First-principles data

DFT-r2SCAN run on non-crystalline In–Ga–Zn oxide with [In]:[Ga]:[Zn] = 10:1:1, In atom (bonded to 5 O; 3.16 Å from the defect) at an O vacancy holding two H (charge 0; as two H on metals; the missing O was bonded to 2 In and 1 Ga; nearest metals In at 1.8 Å, In at 2.1 Å, Ga at 2.9 Å, In at 3.2 Å and In at 3.5 Å) (remark: not checked against measurements; a learned potential made the glass; with the core hole its sign may differ) finished: In 1s BE shift (initial state only) vs. mean In BE of the defect-free film = 0.08 eV, defect-induced initial-state shift in the In 1s binding energy of the same atom = 0.02 eV
DFT-r2SCAN run on amorphous indium-zinc oxide (1:1 In:Zn), In atom (bonded to 5 O; to 6 O without the defect; 2.22 Å from the defect) at an O vacancy (charge +2; the missing O was bonded to 2 In and 2 Zn; nearest metals In at 2.1 Å, In at 2.2 Å, Zn at 2.4 Å, Zn at 2.7 Å and Zn at 3.3 Å) (remark: not checked against measurements; a learned potential made the glass; without the cell's charged background, about 0.2 eV higher per unit of positive charge; with the core hole its sign may differ) finished: In 1s BE shift (initial state only) vs. mean In BE of the defect-free film = 0.13 eV, defect-induced initial-state shift in the In 1s binding energy of the same atom = 0.54 eV
DFT-r2SCAN run on amorphous indium-gallium oxide (3:1 In:Ga), In atom (with a share of the trapped electrons; neighbours O at 2.07, 2.22, 2.23 and 2.34 Å; H at 1.70 Å; nearest metal Ga at 2.88 Å; 1.7 Å from the defect) at an O vacancy with one H 2.3 Å away (charge -1; as H on metal; the missing O was bonded to 4 In; the metals nearest to the vacant site are Ga at 1.6 Å, In at 2.2 Å, In at 2.3 Å, In at 2.6 Å and In at 3.7 Å) (remark: not checked against measurements; a learned potential made the glass; it may ionize in a larger cell; metals trap two of the electrons, and in HSE06 such forms are almost never as stable as charge +1; without the cell's charged background, about 0.2 eV higher per unit of positive charge; with the core hole its sign may differ) finished: In 1s BE shift (initial state only) vs. mean In BE of the defect-free film = 0.68 eV, defect-induced initial-state shift in the In 1s binding energy of the same atom = 0.54 eV
DFT-r2SCAN run on amorphous indium-zinc oxide (5:1 In:Zn), In atom (bonded to 5 O; to 6 O without the defect; 2.98 Å from the defect) at interstitial H (charge -1; as a hydroxyl; nearest metals In at 2.6 Å, In at 3.0 Å, In at 3.0 Å, In at 3.3 Å and In at 3.3 Å) (remark: not checked against measurements; a learned potential made the glass; the structure isn't a minimum in HSE06; it may ionize in a larger cell; metals trap two of the electrons, and in HSE06 such forms are almost never as stable as charge +1; includes a lasting rearrangement of the glass; without the cell's charged background, about 0.2 eV higher per unit of positive charge; with the core hole its sign may differ) finished: In 1s BE shift (initial state only) vs. mean In BE of the defect-free film = 0.47 eV, defect-induced initial-state shift in the In 1s binding energy of the same atom = 0.58 eV
DFT-r2SCAN run on non-crystalline In–Ga–Zn oxide with [In]:[Ga]:[Zn] = 2:1:2, In atom (bonded to 6 O; 3.04 Å from the defect) at interstitial H (charge +1; as a hydroxyl; nearest metals Zn at 2.4 Å, Zn at 2.5 Å, Zn at 2.5 Å, In at 2.6 Å and In at 3.0 Å) (remark: not checked against measurements; a learned potential made the glass; includes a lasting rearrangement of the glass; without the cell's charged background, about 0.2 eV higher per unit of positive charge; with the core hole its sign may differ) finished: In 1s BE shift (initial state only) vs. mean In BE of the defect-free film = -0.19 eV, defect-induced initial-state shift in the In 1s binding energy of the same atom = 0.36 eV
DFT-r2SCAN run on amorphous In-Ga-Zn oxide (In:Ga:Zn = 1:4:1), In atom (bonded to 6 O; 3.58 Å from the defect) at interstitial H (charge -1; as H on metal; nearest metals Ga at 1.8 Å, In at 1.9 Å, Ga at 2.8 Å, Ga at 3.0 Å and Zn at 3.2 Å) (remark: not checked against measurements; a learned potential made the glass; usually not the lowest form at this charge; without the cell's charged background, about 0.2 eV higher per unit of positive charge; with the core hole its sign may differ) finished: In 1s BE shift (initial state only) vs. mean In BE of the defect-free film = -0.04 eV, defect-induced initial-state shift in the In 1s binding energy of the same atom = -0.01 eV
DFT-r2SCAN run on non-crystalline In–Ga–Zn oxide with [In]:[Ga]:[Zn] = 2:1:1, In atom (bonded to 5 O; 3.17 Å from the defect) at an O vacancy holding one H (charge -1; as H on metal; the missing O was bonded to 3 In and 1 Zn; nearest metals Zn at 1.7 Å, In at 1.9 Å, In at 2.0 Å, In at 2.4 Å and Ga at 3.7 Å) (remark: not checked against measurements; a learned potential made the glass; it may ionize in a larger cell; metals trap two of the electrons, and in HSE06 such forms are almost never as stable as charge +1; without the cell's charged background, about 0.2 eV higher per unit of positive charge; with the core hole its sign may differ) finished: In 1s BE shift (initial state only) vs. mean In BE of the defect-free film = 0.48 eV, defect-induced initial-state shift in the In 1s binding energy of the same atom = -0.09 eV